DFT results

## the reaction Mo((CH3)3CN)2(N(CH3)2)2* → Mo((CH3)3CN)(N(CH3)2)2* + (CH3)3CN* on Si-terminated Mo3Si(110)
RPBE//rev-vdW-DF2 results
remark: this method puts whole depositions too far uphill
reaction energy relative to isolated adsorbed species, without coadsorbate interactions: -1.03 eV

## polar orthorhombic (Pca21) Hf0.5Zr0.5O2 with Cd on 9.38% of the cation sites and compensating vacancies on 4.69% of the O sites, stress-free, one quasi-random Zr15Hf14Cd3O61 cell
HSE results
remark: the polar phase is strongly distorted; a more distorted form of the stress-free polar phase is lower; linear only in small fields
ε_r^S (static, mean): 30.1
low-frequency dielectric constant along [100], the long axis, at constant strain: 22.8
static dielectric tensor component ε_22 at constant strain: 28.0
ε_33^S (static, polar axis c): 39.4